First-principles data

formula & system & method & remark & result \\
\hline
non-crystalline SiO$_2$ with 4.1 F atoms per square nanometre & etch step (*O)SiF3 + CF3(g) → *O• + SiF3(CF3)(g) (CF3• breaking the last Si-O back bond, from the Si side; once the site has reacted with 1 HF), four-coordinate silicon site, initial bond distances 1.56, 1.56 and 1.57 Å to fluorine and 1.60 Å to oxygen, 1.45 nm² cell & rev-vdW-DF2//r²SCAN+rVV10 & r2SCAN+rVV10 missed its lab check on barriers; one patch of a glass that a learned potential made; one site of one small amorphous model; semilocal DFT tends to lower or remove radicals' barriers; the surface is metastable, as it has a lower form & intrinsic activation energy (relative to the adsorbed reactant) 2.58 eV; energy of the transition state relative to the isolated reactants 2.31 eV; reverse barrier height referenced to the adsorbed products 0.07 eV; highest overall barrier between any state and a later state, with the desorption step counted 2.67 eV \\
beta-Si$_3$N$_4$ (0001) surface, 6.0 NH$_2$/nm² + 6.0 NH/nm² & reaction N-H* + MnCp2 → N-Mn(C5H5)* + CpH (first ligand exchange), surface supercell of 1.50 nm² & rev-vdW-DF2//r²SCAN+rVV10 & r2SCAN+rVV10 missed its lab check on barriers & activation barrier from the adsorbed state 1.18 eV; apparent activation energy (TS relative to the separated reactants) 0.50 eV; E$_b$,rev referenced to the adsorbed products 0.34 eV; energetic span δE, max(E$_j$ − E$_i$) with state j after state i, desorption included 1.18 eV \\
otherwise H-terminated Si(110) & reaction I* + H* → HI(g) (recombinative desorption) at two top atoms that face each other across a trough (Ge-I and Ge-H), surface supercell of 1.25 nm² & HSE06-D3(BJ)//r²SCAN+rVV10 & r2SCAN+rVV10 missed its lab check on barriers; no saddle was found & ΔE‡ 2.83 eV \\
Ge(110) with a monolayer of H (one on each outermost Ge atom) & etch step (*Ge)(*GeH)2Ge• + CHF3(g) → (*Ge)(*GeH)2GeF + CHF2(g) (the dangling bond taking F from CHF3), in-plane cell area of 1.36 nm² & RPBE//r²SCAN+rVV10 & r2SCAN+rVV10 missed its lab check on barriers; semilocal DFT tends to lower or remove radicals' barriers & energy barrier from the adsorbed reactants to the transition state 1.31 eV; E(TS) − E(separated reactants) 1.39 eV; reverse activation barrier with respect to the adsorbed final state 0.69 eV; maximum energy increase from any state to any later state along the reaction path, counting desorption 1.39 eV \\
Si(110), with one H on each top Si atom & etch step (*Si)(*SiH)2SiH + H2O(g) + H2O(g) → (*SiH)2SiH(OH) + *SiH + H2O(g) (H2O breaking the Si-Si back bond, with a second H2O as the proton's relay), 1.25 nm² cell & HSE06-D3(BJ)//r²SCAN+rVV10 & r2SCAN+rVV10 missed its lab check on barriers; a higher saddle may lie on the way; a lower path may exist; the saddle covers only a later part of the step & energy barrier from the adsorbed reactants to the transition state 1.78 eV; E(TS) − E(separated reactants) 1.28 eV \\